DFT results

Formula & Space group & Theory & Remark & Effective mass of electrons [m₀] \\
\hline
Sr$_4$Br$_3$ClI$_4$ & P1, No. 1 & rVV10 & - & 0.31 \\
Ra$_3$Sr$_3$Te$_2$O$_4$ & P-1, No. 2 & r2SCAN & - & 0.31 \\
CaWSe$_4$ & I4$_1$/a, No. 88 & r2SCAN & - & 0.76 \\
Ga2BP3 & Imm2 & rMS-RPBEl & - & 0.34 \\
Mg$_2$CdZnTe$_4$ & I-42m, No. 121 & PBEsol+D3(BJ)+U & - & 0.13 \\
In2GaAl3Sb6 & P-4m2 & AK13 & doubtful & 0.10 \\
ZnSiN$_2$ & I-42d, No. 122 & SCAN & - & 0.33 \\
SrAu$_2$SiSSe$_3$ & P1, No. 1 & HSE06 & - & 0.29 \\
AuZrAsO$_5$ & C2/c, No. 15 & vdW-DF3-opt1 & - & 0.72 \\
TiSiO$_4$ & P6$_3$mc, No. 186 & r2SCAN & - & 2.95 \\
InAl4Sb5 & Imm2 & PBEsol & doubtful & 0.07 \\
CdAl$_4$As$_4$Se & R3m, No. 160 & r2SCAN & - & 0.34 \\
RaP$_2$O$_6$ & P-31m, No. 162 & r2SCAN & - & 0.51 \\
CaLaZnTaO$_6$ & Cm, No. 8 & HSE06 & doubtful & 1.03 \\
NiNb$_2$O$_6$ & C2/m, No. 12 & MVS & doubtful & 6.10 \\
Tl3In2Cl2Br3 & Cm & PBEsol & doubtful & 0.28 \\